| crystal | symmetry | case | method | remark | volume [Å³/atom] |
|---|---|---|---|---|---|
| Pt6Ge2Si | P-62m | uniaxial strain ∥ [1-100]: +1% | LDA | - | 15 |
| In4Al4NP7 | Cm | - | GFN1-xTB (tight binding) | - | 23 |
| ZrI4 (zirconium tetraiodide) | P-43m | - | r2SCAN+D3(BJ) | doubtful | 48 |
| Cr3Co3Ge2 | P-6m2 | - | MACE-MPA-0 (machine-learned potential) | - | 12 |
| InGaPAs | P-4m2 | ε_biax = +1.5% in the (001) plane | PET-MAD-S 1.6 (machine-learned potential) | - | 25 |
| AgGaSeTe | P3m1 | - | PET-MAD-S 1.6 (machine-learned potential) | - | 28 |
| Sn3GeSi2N8 | Pm | ε_biax = +2% in the (001) plane | PET-MAD-S 1.6 (machine-learned potential) | - | 14 |
| PdNiSi4 | R-3m | - | PBEsol | - | 14 |